Simulation summary

formula  space group  case  theory  result
palmierite-type Ba₃Nb₂O₈  -  niobium-site germanium (GeNb), sublattice concentration 1/4  RS-DDH  net spin magnetic moment per cell 1 Bohr magnetons
Cs₂PdBi₂  C2/c  -  DD-PBE0  calculated largest gap near EF 1.198 eV; calculated E_gap (HOMO-LUMO) 1.198 eV
BaCu2O2  I41/amd  Rh substituting for Cu, 1 in 12  DSH  net spin magnetic moment per cell 2 Bohr magnetons
Sc₈Bi₃AsTe₄  R3̄m  neutral missing bismuth atom (VBi), 32 atoms/cell  r2SCAN  density of electronic states g(E) within roughly 0.4 eV on either side of the Fermi level 0.606 states/eV per atom